Computed values

Formula; Symmetry; Case; Functional; Remark; Result
extra magnesium atom in phosphosilicate glass with a 1:8 P-to-Si ratio; -; charge 0, mean over cells' lowest sites; r²SCAN; "this method missed its lab check; the glass is a bond-switching model"; distance between Mg and the closest atom 1.89 Å
cadmium telluride CdTe; F-43m; Cd-site Mg in the core of the 30° Cd-core Shockley partial, Burgers vector 1/6⟨112⟩, line along ⟨110⟩, glide plane (111), core structure: glide set, unreconstructed, one defect per 18.5 Å of line; r²SCAN; -; "d_min(Mg–X) in bulk, X = any neighboring atom, charge state 0 2.8 Å; Löwdin partial charge of Mg in the bulk for the 0 charge state 1.36 e; ΔV_rel (bulk, q = 0) -3.0 Å³"
gallium nitride GaN; P6₃mc; magnesium on the gallium sublattice at a threading mixed dislocation with b = 1/3⟨11-23⟩, Burgers vector 1/3⟨11-23⟩, line along [0001], glide plane (1-100), lowest core structure found, one defect per 10.4 Å of line; r²SCAN; -; "nearest-neighbor distance of Mg at the dislocation core, charge state -1 2.11 Å; net atomic charge of Mg at the dislocation core from Löwdin population analysis, charge state -1 1.62 e; distance of the lowest-energy site from the dislocation core centre, charge state -1 3.9 Å; excess Voronoi volume of its most stable site in the clean dislocation core, for charge state -1 16.0 %"
NiAl intermetallic; Pm-3m; substitutional Mg on the Ni sublattice at an anti-phase boundary on (110), with a shift of 1/2[1-11], after sliding sideways from the ideal structure; r²SCAN; -; "nearest-neighbour distance of Mg at the site closest to the fault plane 2.551 Å; net atomic charge of Mg from Bader analysis, far from the fault 1.56 e; distance between Mg and its closest neighboring atom, far from the fault 2.605 Å; defect relaxation volume away from the fault, in the bulk-like region 9.2 Å³"
Ti; P63/mmc; Mg on Ti's site at the prismatic ⟨a⟩ edge dislocation, Burgers vector 1/3⟨11-20⟩, line along [0001], glide plane (1-100), one defect per 9.2 Å of line; GGA-PBEsol; -; "d_NN(Mg) at the dislocation core 2.76 Å; Löwdin atomic charge of Mg at the dislocation core 1.02 e; lowest-energy site to core center distance 5.2 Å; excess Voronoi volume of its most stable site in the clean dislocation core 4.2 %"
isolated Mg atom dissolved in low-density a-SiO₂; -; charge +2, mean over cells' lowest sites; r²SCAN; "this method missed its lab check; the glass is a bond-switching model"; distance between Mg and the closest atom 2.03 Å
Pd; Fm-3m; Mg on Pd's site at the 1/2⟨110⟩ edge dislocation, Burgers vector 1/2⟨110⟩, line along ⟨112⟩, glide plane (111), one defect per 9.5 Å of line; GGA-PBEsol; -; "d_NN(Mg) at the dislocation core 2.64 Å; Löwdin atomic charge of Mg at the dislocation core 1.14 e; lowest-energy site to core center distance 2.4 Å; excess Voronoi volume of its most stable site in the clean dislocation core 5.4 %"
gallium arsenide GaAs; F-43m; Ga-site Mg in the core of the 30° Ga-core Shockley partial, Burgers vector 1/6⟨112⟩, line along ⟨110⟩, glide plane (111), core structure: glide set, with its core atoms paired along the line, one defect per 16.0 Å of line; r²SCAN; -; "nearest-neighbor distance of Mg at the dislocation core, charge state -1 2.56 Å; net atomic charge of Mg at the dislocation core from Löwdin population analysis, charge state -1 1.43 e; distance of the lowest-energy site from the dislocation core centre, charge state -1 3.3 Å; excess Voronoi volume of its most stable site in the clean dislocation core, for charge state -1 5.0 %"
additional magnesium atom in the amorphous AlN matrix; -; charge +2, mean over cells' lowest sites; r²SCAN; "this method missed its lab check; a learned potential made the glass"; distance between Mg and the closest atom 2.00 Å
Al; Fm-3m; Al-site Mg impurity at the edge dislocation (b = 1/2⟨110⟩), Burgers vector 1/2⟨110⟩, line along ⟨112⟩, glide plane (111), one defect per 9.8 Å of line; GGA-PBEsol; -; "d_NN(Mg) at the dislocation core 2.8 Å; Löwdin atomic charge of Mg at the dislocation core 1.46 e; lowest-energy site to core center distance 2.8 Å; excess Voronoi volume of its most stable site in the clean dislocation core 8.0 %"